{"compound": "TaVMo", "space_group": "#74", "system": "[010]–[001] shear strain: +2.4%", "method": "MACE-MPA-0 (machine-learned potential)", "energy difference ΔE with respect to the unstrained lattice [meV/atom]": 2.565, "σ_shear [GPa]": 2.151}
{"compound": "LaAu2CdGa2", "space_group": "#164", "system": "uniaxially strained by -1.5% along [0001]", "method": "MACE-MPA-0 (machine-learned potential)", "energy difference ΔE with respect to the unstrained lattice [meV/atom]": 1.052, "applied uniaxial stress (σ > 0 for tension) [GPa]": -1.042}
{"compound": "Pb3CdS2Se2", "space_group": "#160", "system": "-2.25% biaxial strain in (11-20), no Poisson relaxation", "method": "DFT (PBEsol)", "energy difference ΔE with respect to the unstrained lattice [meV/atom]": 12.18, "mean in-plane stress (negative in compression) [GPa]": -3.485}
{"compound": "Sc5GaN6", "space_group": "#12", "system": "(001) biaxial strain, ε = +3%", "method": "hybrid DFT (HSE06)", "remark": "doubtful: two programs disagree under PBEsol", "energy difference ΔE with respect to the unstrained lattice [meV/atom]": 29.87}
{"compound": "SrO2", "space_group": "#139", "system": "uniaxial ε_[100] = +2%, ε_⊥ = 0", "method": "MACE-MPA-0 (machine-learned potential)", "energy difference ΔE with respect to the unstrained lattice [meV/atom]": 2.885, "applied uniaxial stress (σ > 0 for tension) [GPa]": 3.140}
{"compound": "Sn4Ge2Se3Te3", "space_group": "#10", "system": "(001) biaxial strain, ε = -0.5%", "method": "DFT (r2SCAN)", "energy difference ΔE with respect to the unstrained lattice [meV/atom]": 0.398, "mean in-plane stress (negative in compression) [GPa]": -0.406}
{"compound": "Se", "space_group": "#20", "system": "uniaxially strained by +1% along [100]", "method": "PET-OMat-S+D3(BJ) (machine-learned potential)", "remark": "doubtful: it relaxed to a cell whose proportions differ from the given one's by over 8%", "energy difference ΔE with respect to the unstrained lattice [meV/atom]": 0.666, "applied uniaxial stress (σ > 0 for tension) [GPa]": 0.655}
{"compound": "SnSSe", "space_group": "#186", "system": "+3% biaxial strain in (0001), no Poisson relaxation", "method": "r2SCAN+D3(BJ)", "energy difference ΔE with respect to the unstrained lattice [meV/atom]": 19.48, "mean in-plane stress (negative in compression) [GPa]": 4.002}
{"compound": "wolframite InTaO4", "system": "[100]–[010] shear strain: +1.5%", "method": "DFT (PBEsol)", "energy difference ΔE with respect to the unstrained lattice [meV/atom]": 0.624, "σ_shear [GPa]": 1.107}
{"compound": "TaP", "space_group": "#109", "system": "uniaxially strained by +1% along [001]", "method": "r2SCAN+rVV10", "energy difference ΔE with respect to the unstrained lattice [meV/atom]": 1.003, "applied uniaxial stress (σ > 0 for tension) [GPa]": 2.217}
{"compound": "4H-Ge", "system": "[0001]–[11-20] shear strain: +1.5%", "method": "MACE-MPA-0 (machine-learned potential)", "energy difference ΔE with respect to the unstrained lattice [meV/atom]": 0.657, "σ_shear [GPa]": 0.596}
{"compound": "ordered Ba0.25Sr0.75ZrO3", "space_group": "#111", "system": "(001) biaxial strain, ε = -0.5%", "method": "DFT (r2SCAN)", "energy difference ΔE with respect to the unstrained lattice [meV/atom]": 0.768, "mean in-plane stress (negative in compression) [GPa]": -1.485}
{"compound": "ordered Cs0.5Na0.5CdSb", "space_group": "#164", "system": "uniaxially strained by -3% along [1-100]", "method": "DFT (r2SCAN)", "energy difference ΔE with respect to the unstrained lattice [meV/atom]": 4.964, "applied uniaxial stress (σ > 0 for tension) [GPa]": -1.632}
{"compound": "ordered Zn0.875Hg0.125Se0.875Te0.125", "space_group": "#156", "system": "uniaxial ε_[0001] = +2%, ε_⊥ = 0", "method": "PET-OMat-S (machine-learned potential)", "energy difference ΔE with respect to the unstrained lattice [meV/atom]": 3.074, "applied uniaxial stress (σ > 0 for tension) [GPa]": 1.924}
{"compound": "Pb2ZrSnO6", "space_group": "Pm", "system": "+1.5% biaxial strain in the (001) plane, other dimensions held", "method": "SevenNet-l3i5 (machine-learned potential)", "energy difference ΔE with respect to the unstrained lattice [meV/atom]": 5.343, "mean in-plane stress (negative in compression) [GPa]": 3.696}
{"compound": "Ca3Au2AgTl3", "space_group": "#189", "system": "(0001) biaxial strain, ε = +1.5%", "method": "MACE-MPA-0 (machine-learned potential)", "energy difference ΔE with respect to the unstrained lattice [meV/atom]": 1.716, "mean in-plane stress (negative in compression) [GPa]": 0.734}
{"compound": "K2NaYCl6", "space_group": "#148", "system": "(0001) biaxial strain, ε = -1.5%", "method": "SevenNet-0 (machine-learned potential)", "energy difference ΔE with respect to the unstrained lattice [meV/atom]": 1.338, "mean in-plane stress (negative in compression) [GPa]": -0.486}
{"compound": "ordered In0.6Al0.4As0.4Sb0.6", "space_group": "#8", "system": "(001) biaxial strain, ε = +2%", "method": "PET-OMAD-S (machine-learned potential)", "energy difference ΔE with respect to the unstrained lattice [meV/atom]": 5.520, "mean in-plane stress (negative in compression) [GPa]": 1.477}
{"compound": "LiBSe2", "space_group": "#122", "system": "uniaxially strained by -0.5% along [001]", "method": "MACE-MPA-0 (machine-learned potential)", "energy difference ΔE with respect to the unstrained lattice [meV/atom]": 0.057, "applied uniaxial stress (σ > 0 for tension) [GPa]": -0.197}
{"compound": "Sc2O3", "space_group": "#61", "system": "+3.6% biaxial strain in (100), no Poisson relaxation", "method": "rigid-ion Morse (force field)", "energy difference ΔE with respect to the unstrained lattice [meV/atom]": 38.34, "mean in-plane stress (negative in compression) [GPa]": 13.22}
{"compound": "beta-cristobalite SiO2", "space_group": "#122", "system": "+2.4% biaxial strain in (100), no Poisson relaxation", "method": "BKS (force field)", "remark": "doubtful", "energy difference ΔE with respect to the unstrained lattice [meV/atom]": 22.78, "mean in-plane stress (negative in compression) [GPa]": 8.604}
{"compound": "La2CuAu3Sn4", "space_group": "#115", "system": "(110) biaxial strain, ε = +0.8%", "method": "MACE-MPA-0 (machine-learned potential)", "energy difference ΔE with respect to the unstrained lattice [meV/atom]": 0.962, "mean in-plane stress (negative in compression) [GPa]": 0.787}
{"compound": "Pd2Co3Pt2Ni", "space_group": "#119", "system": "(100) biaxial strain, ε = +0.75%", "method": "PET-OMat-S (machine-learned potential)", "energy difference ΔE with respect to the unstrained lattice [meV/atom]": 1.074, "mean in-plane stress (negative in compression) [GPa]": 1.675}
{"compound": "VTe", "space_group": "#63", "system": "uniaxially strained by +1.2% along [100]", "method": "DFT (PBEsol)", "energy difference ΔE with respect to the unstrained lattice [meV/atom]": 0.994, "applied uniaxial stress (σ > 0 for tension) [GPa]": 1.305}